Simulation summary

t-ZrO2 (110) slab in vacuum (P42/nmc, 6 cation layers), each surface loses 1 O per 26 Å² cell and gains 2 Cl per O lost, hkl referred to a 3.6 × 3.6 × 5.2 Å cell by r2SCAN+rVV10 (remark: not checked against measurements; it may have no barrier to the lower form; only metastable) → mean bond distance from Cl to its 2 nearest-neighbor cations at the surface where the vacuum level is higher 2.61 Å, ⟨q_Bader⟩ of Cl bound to 2 cations at the higher-E_vac surface -0.65 e, mean bond distance from O to its 2 nearest-neighbor cations at the surface where the vacuum level is higher 1.90 Å, ⟨q_Bader⟩ of O bound to 2 cations at the higher-E_vac surface -1.13 e, mean bond distance from O to its 4 nearest-neighbor cations at the surface where the vacuum level is higher 2.21 Å, ⟨q_Bader⟩ of O bound to 4 cations at the higher-E_vac surface -1.37 e